Calculated properties

With DFT-r2SCAN, we obtain for Lu2Sc6N7 (Fm-3m) a bulk modulus K of 182 GPa.
Calculations on Lu2Mg3O6 (C2/m) with DFT-r2SCAN yield a bulk modulus K of 125 GPa.
Calculations on NaNiAsO4 (R-3) with r²SCAN+U yield a bulk modulus K of 79 GPa.
Calculations on L21 Pd2MnIn with DFT-r2SCAN yield a bulk modulus K of 138 GPa.